With r²SCAN-D4/SMD//B3LYP-D4 with 12 explicit outer waters, we obtain for the aqueous equilibrium [Co(C6H5O2)(H2O)4]⁺ ⇌ [Co(C6H4O2)(H2O)4] + H⁺ (ligand, in any protonation state: catecholate) (remark: the same calculation in ωB97M-V/SMD missed its lab check; the method's mean absolute error on like measurements is 2.6 log units) a pKa at 25 °C of 2.4.